An atomically thin sheet of SnGePCl (+0.75% biaxial strain in its plane) was studied in LAK, where its ionization energy equals 5.74 eV.

Within PBEsol, a sheet of HfZrO3Te (+1% uniaxial strain along a shortest lattice vector) (remark: doubtful) is found to have an ionization energy of 5.17 eV.

An atomically thin sheet of AsSbSeTe2 was studied in PBEsol (remark: doubtful), where its ionization energy equals 4.85 eV.

An atomically thin sheet of AlGa5Se6 (+0.75% biaxial strain in its plane) was studied in PBEsol (remark: doubtful), where its ionization energy equals 5.76 eV.

An atomically thin sheet of MoSSe (-1.5% biaxial strain in its plane) was studied in SCAN, where its ionization energy equals 5.74 eV.

Within vdW-DF2, an atomically thin sheet of In3GaSe3S (+2.4% biaxial strain in its plane) (remark: doubtful) is found to have an ionization energy of 5.91 eV.

Within PBEsol, a sheet of SnSiS2Se2 (+2.4% biaxial strain in its plane) (remark: doubtful) is found to have an ionization energy of 5.92 eV.

Within PBE+SOC, an atomically thin sheet of WTe2 (-1.5% biaxial strain in its plane) is found to have an ionization energy of 4.36 eV.

Within PBEsol, a sheet of GeSSe (+1.6% biaxial strain in its plane) (remark: doubtful) is found to have an ionization energy of 5.77 eV.

An atomically thin sheet of Al5Ga3Te4Se4 (+1.6% biaxial strain in its plane) was studied in HSE06@PBE (remark: doubtful), where its ionization energy equals 5.69 eV.

An atomically thin sheet of Sc2SeTe2 (+2.4% uniaxial strain in its plane, at right angles to a shortest lattice vector, other dimensions held) was studied in PBEsol, where its ionization energy equals 5.35 eV.

Within HSEsol, a sheet of V2S3Se (+4% biaxial strain in its plane) (remark: doubtful: this k-mesh is coarse for a metal) is found to have an ionization energy of 6.89 eV.

An atomically thin sheet of SiPH6F was studied in PBE+D3 (remark: doubtful), where its ionization energy equals 7.07 eV.

An atomically thin sheet of GeSe (+3% biaxial strain in its plane) was studied in HSEsol, where its ionization energy equals 5.05 eV.

Within HSE06@PBE, an atomically thin sheet of MoSeTe (-1.5% uniaxial strain along a shortest lattice vector) (remark: doubtful) is found to have an ionization energy of 4.88 eV.

An atomically thin sheet of BePTe3 was studied in PBE, where its ionization energy equals 4.80 eV.